DFT results

r2SCAN+rVV10 gives Pd(100) on Al₆Ge₅(112̄0) a minimum interfacial distance of 2.41 Å and an interface dipole potential step ΔV of 0.455 eV. r2SCAN with HSE06 band edges predicts that an Y₃Si₅ contact on InGaP₂(001) (remark: this method failed a lab check: a barrier's change between two contacts on one III–V crystal; this method failed a lab check: a barrier's change between two nitrides or other such compounds on Si or Ge) has an n-type Schottky barrier of 0.172 eV and a p-type Schottky barrier of 1.56 eV.